Calculated properties

Within r²SCAN+rVV10//rev-vdW-DF2, CHC adsorbed on IrSi(011) with Si termination (axes b < a < c) (in-plane cell area 1.57 nm²) (remark: not checked against measurements; lies above a mixture of thinner and denser layers in rev-vdW-DF2) is found to have an average formation energy per adsorbate at a coverage of 8.9 nm⁻², relative to gas-phase CH<sub>4</sub> and H<sub>2</sub> of 4.07 eV.

Within transition-state theory with Eckart tunneling on PBE0-D3(BJ)//ωB97X-D3(BJ), the gas-phase reaction HfCp2Cl2 + SiH3OH → Hf(OSiH3)CpCl2 + CpH (second reactant: a molecular model of a lone silanol, in its smallest model; surface modeled: silica) (remark: not checked against measurements; part of the path wasn't followed, so the barrier may be higher) is found to have a log₁₀ of the second-order rate constant (cm³ molecule⁻¹ s⁻¹) in the infinite-pressure limit at 100 °C of -22.5, a log₁₀ of the second-order rate constant (cm³ molecule⁻¹ s⁻¹) in the infinite-pressure limit at 200 °C of -21.0, a log₁₀ of the second-order rate constant (cm³ molecule⁻¹ s⁻¹) in the infinite-pressure limit at 300 °C of -20.0 and a log₁₀ of the second-order rate constant (cm³ molecule⁻¹ s⁻¹) in the infinite-pressure limit at 400 °C of -19.2.

Ag on Si's site in diamond cubic Si in Fd-3m (charge 0, spin 1/2, about Cs symmetry, nucleus: Si with 4 Si at 2.34 to 2.36 Å, 6.73 Å from the atom with the most spin, mean of 3 alike) was studied in PBEsol on HSE06 geometries (remark: not the lowest state that a search found; not HSE06's ground state; may be spin-contaminated; sensitive to the k-mesh), where its Voronoi atomic spin population ρ equals -0.021 electrons.

Within rev-vdW-DF2//r²SCAN+rVV10, the reaction HBr(g) → Br(surface) + 1/2 H2(g) on platinum (111) surface, bare before adsorption, with 1.2 × 10¹⁴ Br atoms/cm² adsorbed (surface area of 0.80 nm² per cell) (remark: r2SCAN+rVV10 missed its lab check; r2SCAN+rVV10's magnetism here may be an artefact) is found to have an average reaction energy from zero to this coverage of -1.10 eV.

Within LAK on r²SCAN geometries, SiGe (F-43m) with Al on 1.56% of the Si sites (3.7×10²⁰ cm⁻³) (ordered alloy, periodic array of neutral dopants, at the undoped r2SCAN lattice, no spin-orbit coupling) (remark: not checked against measurements) is found to have a zone-folding-corrected Fermi velocity ratio v<sub>F</sub>(doped)/v<sub>F</sub>(undoped band) of 0.97, a Fermi-surface spectral weight of the unfolded band of 92 %, an Al-projected weight of the band at E<sub>F</sub> of 1.9 % and a band weight on replaced host atom (undoped, at FS) of 0.6 %.

Within a collision-limit estimate on ωB97M-V//PBE0-D3(BJ), the gas-phase reaction RhCp(CO)(OH2) → RhCp(CO) + H2O (remark: not checked against measurements; a ground state's spin is unsure) is found to have a log10 of the upper limit to the high-pressure-limit rate constant (s⁻¹) at 200 °C of 9.3, a log10 of the upper limit to the high-pressure-limit rate constant (s⁻¹) at 300 °C of 10.6 and a log10 of the upper limit to the high-pressure-limit rate constant (s⁻¹) at 400 °C of 11.5.

Within hybrid DFT (HSE06), the point defect Hf<sub>Al</sub> in ordered Ga<sub>0.125</sub>Al<sub>0.875</sub>N in #8 (alloy with ordered site occupancy, 4b crystallographic site with 4 adjacent nitrogen atoms, 1.89 Å away on average) (remark: spin-orbit coupling matters here, and is left out; less sure for a partly filled d or f shell; a lower state may be missing; the host's gap may be too narrow; this method missed its lab check) is found to have a (0/1+) charge transition level above the VBM of 4.75 eV and a (0/1+) charge transition level below the CBM of 0.48 eV.

Al(CH3)3(a) + RuF5(a) → Al(CH3)3F(a) + RuF4(a) on a Ru(0001) surface was studied in RPBE//rev-vdW-DF2 (remark: a lower path, on which other bonds change too, may exist; no saddle, as the path falls straight to the products; further bonds break past the saddle), where its top of the proposed energy profile, referenced to the individually adsorbed reactants equals 0.60 eV.

the first transition state in the aqueous oxidation of the Si-Si bond of Si(OH)-Si across the dimer of a nine-atom cage cut from Si(100) and capped with H (a cluster model of silicon) by peracetic acid (3 further explicit waters, etchant at 1 mol/L, multistep oxidation; at this point: Si-O forms and H transfer) was studied in B3LYP-D4/C-PCM, where its Si–Si(leaving group) distance equals 2.377 Å, its magnitude of the imaginary wavenumber equals 126 cm^-1, its r(Si–O, forming) equals 2.190 Å and its attack angle relative to the bond to the leaving group equals 84 °.

Within r²SCAN ΔSCF on r²SCAN+rVV10 geometries, an N atom (in a molecule with no bond to the surface; bonded to 2 C and Si; accepting an H bond from O; one of 2 alike) of intact adsorbed SiH(NMe2)3 on non-crystalline SiO<sub>2</sub> carrying 4.1 OH per nm² of surface (adsorption density 0.69 nm⁻²) (remark: its lab check passed, but had no case like this; one small patch, and a learned potential made the glass; the surface is metastable, as it has a lower form) is found to have a binding energy E<sub>b</sub> of the nitrogen 1s level with respect to the vacuum level of the surface without adsorbates (calibrated to one measured line) of 404.35 eV.

The point defect Ru<sub>Al</sub> in NiAl in #221 was studied in RPBE on r²SCAN geometries (remark: not checked against measurements), where its heat of solution of ruthenium (references: bulk Ru and bulk Al) equals 1.99 eV.

Within HSE06 on r²SCAN+rVV10 geometries, a freestanding (110)-oriented film of rocksalt AlN (Fm-3m, 7 cation layers thick) (uncovered surfaces) (remark: not checked against measurements) is found to have a surface energy σ (mean of both faces) of 3.54 J/m², an energy referenced to the bulk hexagonal wurtzite (P63mc) crystal of 1037.8 meV per cation, an energy of the crystal that it was cut from relative to the bulk wurtzite (P63mc) phase of 313.3 meV per cation and an absolute electrostatic potential energy difference between the vacuum regions on either side of the slab of 0.02 eV.

Within optB88-vdW//rev-vdW-DF2, the reaction Nb(Cp)* → Nb(cyclo[CCHCHCHCH])* + H* on Si-terminated NbSi2(10-12) (remark: this method puts whole depositions too far uphill) is found to have an energy of reaction with all species adsorbed separately of 0.20 eV.

Within HSE06-D3//r²SCAN+rVV10, pyridine adsorbed on hydroxylated monoclinic HfO2(001), with 7.6 bridging OH per nm² (coverage 0.95 per nm², intact) (remark: not checked against measurements) is found to have an electronic adsorption energy ΔE<sub>ads</sub>, exothermic negative of -1.13 eV.

Within harmonic transition-state theory on rev-vdW-DF2, the reaction CHC* → CH* + C* on Al/Sc-terminated Al3Sc(111) (remark: this method missed its lab check on barriers; an adsorbed atom has sunk below the surface) is found to have a log10 of the reverse rate constant in s⁻¹ at 300 °C, per site at unit coverages of 0.3.

gaseous Ru(CO)4(N2) (name: tetracarbonyl(dinitrogen)ruthenium) was studied in B2GP-PLYP-D3(BJ)//ωB97X-D3(BJ) (remark: not checked against measurements), where its vertical IP equals 8.62 eV, its adiabatic IP equals 7.70 eV, its adiabatic electron affinity (anion is a weakly bound complex of fragments) equals 1.71 eV and its VDE of the anionic complex of weakly interacting fragments equals 3.09 eV.